{"compound": "Hf4Ni4BiSb3", "space_group": "No. 42", "method": "HSE06+D3(BJ)", "remark": "doubtful: it includes the strain energy of another functional's geometry", "alloy formation enthalpy from the Pmma parent compounds HfNiBi and HfNiSb [meV/atom]": -1.063}